Simulation summary

A Ge-on-Ga substitution paired with interstitial N (Ge_Ga–Nᵢ) in GaN (total spin moment of 1 μB in the +1 charge state and 0 μB in the 0 charge state) was studied in DFT (r2SCAN) (remark: the carrier changes its orbital on the way; from an extrapolated curve; such barriers missed their lab check, and real ones can be far lower), where its classical capture barrier from the configuration-coordinate curves (hole capture at charge 0) equals 0.09 eV.
An In-on-Hf substitution paired with a N-on-O substitution (InHf–NO) in monoclinic HfO₂ (charge +3, spin 1/2, on the O site with 3 Hf at a mean 2.08 Å, about C1 symmetry, nucleus: In with 6 O at 2.07 to 2.26 Å, part of the defect, 2.93 Å from the atom with the most spin) was studied in r²SCAN on HSE06 geometries (remark: the isotropic part lacks core polarization), where its isotropic ¹¹⁵In hyperfine coupling a equals -9.04 MHz and its axial ¹¹⁵In hyperfine coupling b (A∥ = a + 2b) equals 0.50 MHz.
Within DFT (r2SCAN), a Be-on-Ga substitution paired with an O vacancy (BeGa–VO) in beta-Ga₂O₃ (mean bond lengths 1.84 Å to the 4 O neighbours of the Ga site and 1.91 Å to the 3 Ga neighbours of the O site, net magnetization 1 μB at charge 0 and 0 μB at charge -1, metastable configuration of charge -1) (remark: one charge is never the lowest (negative U); from an extrapolated curve; such values missed their lab check) is found to have a relaxation energy (charge -1, from the geometry of charge 0) of 1.34 eV and a Huang Rhys factor (charge -1, from the geometry of charge 0) of 51.
Within HSE06 on r²SCAN geometries, an O atom (bonded to 4 Zn; to 1 In and 3 Zn without the defect; 3.14 Å from the defect) at interstitial H (charge -1; as a hydroxyl; nearest metals Ga at 2.5 Å, Zn at 2.7 Å, Ga at 2.8 Å, Zn at 2.9 Å and In at 2.9 Å) in a-In–Ga–Zn–O with cation ratio In:Ga:Zn = 1:3:6 (remark: such values missed their lab check; a learned potential made the glass; metals trap two of the electrons, and in HSE06 such forms are almost never as stable as charge +1; includes a lasting rearrangement of the glass; the sign means little, as η is near 1) is found to have a quadrupole coupling C_Q of ¹⁷O of -1.82 MHz.